V_O with 2 N substituting for 2 adjacent O, near the amorphous Al2O3/amorphous InGaZnO4 interface, 1.2 Å into the a-Al2O3 from interface 1
functional: HSE06
remark: one site in one model; this method missed its lab check
isotropic HFCC (14N) of the atom with the largest spin population, charge state +4: 38.8 MHz

Ga vacancy near the interface of Al2O3 on GaN(0001), interface 1: Ga-polar GaN(0001) against Al2O3, site 6.1 Å into GaN with 4 N neighbours
functional: HSE06
remark: one site in one model; this method missed its lab check
isotropic HFCC (14N) of the atom with the largest spin population, charge state -2: 38.3 MHz

N_O+F near the a-SiO2/a-InGaZnO4 interface (model 2), 3.5 Å into the a-InGaZnO4 from interface 1
functional: HSE06
remark: one site in one model; this method missed its lab check
isotropic HFCC (14N) of the atom with the largest spin population, charge state +1: 29.8 MHz

an O vacancy with added NH near the interface of amorphous HfO2 on amorphous In2O3, 5.4 Å into the amorphous HfO2 from interface 1
functional: HSE06
remark: one site in one model; the passivant doesn't stay bonded at the defect; this method missed its lab check
isotropic HFCC (14N) of the atom with the largest spin population, charge state +3: 28.5 MHz